Simulation summary

According to transition-state theory on rev-vdW-DF2//r2SCAN+rVV10, the reaction [C2H3O2]* + Ru(cymene)(chd) → [C2H3O2]Ru(cymene)* + chd (Ru(cymene)(chd) = (1,3-cyclohexadiene)(p-cymene)ruthenium) at a full inhibitor layer of acetic acid (bound by AcOH + OH* → C2H3O2* + H2O; 3.4 per nm²) on OH-terminated amorphous SiO2 (4.1 OH nm⁻²) (1.45 nm² cell, gas at 10 Pa) (remark: not checked against measurements; from a constrained structure, not a true saddle; one patch of a glass that a learned potential made; the products lie above the transition state; the slab has a lower form; with estimated vibrations) has a log10 of the net rate per site in s⁻¹, ignoring competing reactions (150 °C) of -31.6, a log10 of the net rate per site in s⁻¹, ignoring competing reactions (250 °C) of -25.6 and a log10 of the net rate per site in s⁻¹, ignoring competing reactions (350 °C) of -21.6.